First-principles data

GGA-PBE run on zirconium boride [#191], constrained to the AlB₂ lattice (remark: without LO-TO splitting) finished: highest-frequency Γ mode without LO–TO splitting = 959 cm-1
LDA (VWN) run on CoCuAl₂ [#67], -1.5% (001) biaxial strain finished: DOS within ~0.2 eV of EF = 0.108 states/eV per atom
r²SCAN run on RuCo₃NiSi₁₀ [#8], uniaxially strained by +1% along [010] finished: maximum first-shell bond length around ruthenium = 2.438 Å, average strain perpendicular to the loading direction = -0.338 %
GGA-PBEsol run on TaWAs₂ [#25], uniaxially strained by -1.5% along [001] finished: DOS within ~0.2 eV of EF = 0.398 states/eV per atom, avg. Fermi velocity vF = 4.592 10⁵ m/s, energy difference ΔE with respect to the unstrained lattice = 2.421 meV atom⁻¹, tension-positive uniaxial stress = -3.220 GPa
r²SCAN run on KCdI₃ [#221], pressure: 4 GPa (remark: without LO-TO splitting) finished: highest-frequency Γ mode without LO–TO splitting = 169 cm-1
PBE+D3(BJ) run on Mg2CdZnO4 [C2/m] (remark: doubtful: it includes the strain energy of another functional's geometry) finished: relative energy vs. R3̄m ordering = 14.37 meV atom⁻¹
GGA-PBE run on BeTe₃ [#113] finished: computed direct gap Eg,dir = 0.732 eV
r²SCAN run on NiPt [#166] finished: cell volume per atom = 13.4 Å^3/atom
HSE06@PBE run on NaKTa2O6 [R3], at 2 GPa finished: computed direct gap Eg,dir = 4.138 eV
PBE+D2 run on alpha-titanium nitride bromide, uniaxially strained by -4.5% along [001] finished: energy difference ΔE with respect to the unstrained lattice = 5.660 meV atom⁻¹, tension-positive uniaxial stress = -2.339 GPa
PBE+D3(BJ) run on ordered W₀.₅Mo₀.₅S₂ [#160], uniaxially strained by +3% along [112̄0], zero transverse strain finished: conduction-band effective mass = 0.64 m0
GGA-PBEsol run on ScYAl₂O₆ [#123], pressure: 20 GPa finished: hole effective mass mh* harmonically averaged over directions = 0.662 m0